With HSE06, we obtain for Al5B2N7 [R3m] a theoretical direct gap Eg,dir of 5.178 eV. Calculations on cubic NbCrSnSrO6 [F-43m] with r²SCANh (remark: not the ground state) yield a net magnetic moment μ of 0.30 μ_B/atom. With PBE, we obtain for Ge3Si3N8 [Imm2] (+2.25% biaxial strain in the (100) plane) a theoretical bandgap energy of 2.06 eV. With r2SCAN, we obtain for monoclinic SnGe2SiO8 [C2/m] (+0.5% isotropic strain within the (001) plane) an average electron effective mass of 0.28 m_e. Calculations on monoclinic Ge2SSe [P2_1/m] with rev-vdW-DF2 yield an average electron effective mass of 0.26 m_e. Calculations on orthorhombic magnesium tin oxide MgSn3O4 [Amm2] with revPBE (remark: doubtful: it includes the strain energy of another functional's geometry) yield an E_form of -1.45 eV atom⁻¹. With PBE, we obtain for tetragonal Co-Pt-Al compound CoPtAl2 [P4/mmm] (at the lattice parameters of CoNiAl2) an electronic density of states near the Fermi level (within about 0.2 eV) of 0.372 states/eV per atom, a mean Fermi velocity ⟨vF⟩ of 5.765 10⁵ m/s, a spin polarization around the Fermi energy of 11.84 % and a highest spin magnetic moment among all atomic sites of 0.702 Bohr magnetons. With PW91, we obtain for cubic PZO (remark: doubtful: it includes the strain energy of another functional's geometry) an E_form of -2.49 eV atom⁻¹.